First-principles data

Compound	System	Theory	Remark	Al 2p3/2 core-level binding energy (CLBE, from the surface's pre-adsorption vacuum level, aligned to one measured peak) [eV]
bare α-Al2O3(0001)	surface Al atom (bonded to 3 O, and to N of the adsorbate; 0.3 Å above the adsorbate-free surface's top heavy atom) beside intact adsorbed SiH2(NEt2)2, coverage 0.73 per nm²	HSE06 ΔSCF on r2SCAN+rVV10 geometries	its lab check passed, but had no case like this; partly dissociated, with a bond stretched by over 18%; its calibration, in a metal, may not carry over	77.74